Simulation summary

* SnGe<sub>3</sub>Si<sub>12</sub> (P1, no. 1), neutral Ge<sub>Si</sub> (site 5 of 12), pure-element reservoirs, 32-atom supercell: MACE-MPA-0 (machine-learned potential) formation enthalpy 0.01 eV
* MgCdSSe (P3m1, no. 156), neutral Va<sub>Mg</sub>, pure-element reservoirs, 36-atom supercell: r²SCAN formation enthalpy 5.85 eV
* HgCdSeTe (Pmm2), neutral Se vacancy, 32-atom cell, from the pure elements: GGA-PBE (remark: doubtful) formation enthalpy 1.42 eV
* In<sub>2</sub>AsP (P-4m2, no. 115), neutral In<sub>P</sub>, pure-element reservoirs, 32-atom supercell: GGA-PBEsol formation enthalpy 2.22 eV
* Mg<sub>3</sub>Zn<sub>3</sub>S<sub>5</sub>Se (P3m1, no. 156), neutral Se<sub>S</sub> (site 5 of 5), pure-element reservoirs, 36-atom supercell: r²SCAN formation enthalpy 0.24 eV
* GaBNSb (P3m1), neutral Ga-on-Sb antisite, 36-atom cell, from the pure elements: GGA-PBE (remark: doubtful: it includes the strain energy of another functional's geometry) formation enthalpy -0.82 eV
* YScFe4 (F-43m), neutral Fe vacancy, 24-atom cell, from the pure elements: DFT-LDA (remark: doubtful: it includes the strain energy of another functional's geometry) formation enthalpy 2.62 eV
* Cs<sub>3</sub>BrI<sub>2</sub> (Cmmm, no. 65), neutral Va<sub>Cs</sub> (next to 4 Br, 6 Cs and 4 I), pure-element reservoirs, 24-atom supercell: GGA-PBEsol formation enthalpy 3.85 eV
* AlAs (Imm2, no. 44), neutral Al<sub>i</sub>, -1.6% biaxial (110) strain, 32-atom supercell, Al-rich conditions: MACE-MPA-0 (machine-learned potential) formation enthalpy 1.93 eV
* BiSb<sub>3</sub>Te<sub>6</sub> (Cm, no. 8), neutral Bi<sub>Te</sub> (site 2 of 6), pure-element reservoirs, 30-atom supercell: PBE+D3(BJ) formation enthalpy 0.59 eV
* WIrO4 (Cmmm), neutral O vacancy (next to 2 Ir and 1 W), 24-atom cell, from the pure elements: TPSS (remark: doubtful: it includes the strain energy of another functional's geometry) formation enthalpy 3.60 eV
* InGa<sub>2</sub>Sb<sub>3</sub> (P3m1, no. 156), neutral Va<sub>Sb</sub> (next to 3 Ga and 1 In), pure-element reservoirs, 24-atom supercell: PBE+D3(BJ) (remark: doubtful: it includes the strain energy of another functional's geometry) formation enthalpy 2.37 eV
* TaNbVN3 (Amm2), neutral V-on-Nb antisite, 30-atom cell, from the pure elements: GGA-PBE formation enthalpy 0.12 eV
* In<sub>2</sub>Ga<sub>3</sub>P<sub>2</sub>As<sub>3</sub> (Cm, no. 8), neutral As<sub>Ga</sub> (next to 2 As and 2 P), pure-element reservoirs, 30-atom supercell: PET-OMat-S (machine-learned potential) formation enthalpy 1.92 eV
* Si4CGe3 (R3m), neutral Si vacancy (site 3 of 4), 32-atom cell, from the pure elements: GGA-PBEsol formation enthalpy 1.36 eV
* In3AsSb2 (Cm), neutral Sb-on-As antisite, 30-atom cell, from the pure elements: PET-OMAD-S+D3(BJ) (machine-learned potential) formation enthalpy 0.28 eV